HSE06 on r²SCAN geometries run on a-InGaZnO4 (low density, 4.75 g/cc), Zn atom (bonded to 4 O; 2.51 Å from the defect) at interstitial H (charge +1; as a hydroxyl; nearest metals Zn at 2.5 Å, In at 2.6 Å, Ga at 2.6 Å, Zn at 2.6 Å and Zn at 2.8 Å) (remark: such values missed their lab check; a learned potential made the glass; includes a lasting rearrangement of the glass) finished: ⁶⁷Zn C_Q = -40.0 MHz
LAK on r²SCAN geometries run on In-Ga-Zn oxide (amorphous, 1:1:4 metal atomic ratio), Zn atom (bonded to 4 O; 2.61 Å from the defect) at an O vacancy (charge +2; the missing O was bonded to 2 Ga and 1 Zn; nearest metals Zn at 2.6 Å, Ga at 3.0 Å, Zn at 3.1 Å, Ga at 3.1 Å and In at 3.1 Å) (remark: such values missed their lab check; a learned potential made the glass; includes a lasting rearrangement of the glass) finished: ⁶⁷Zn C_Q = 23.0 MHz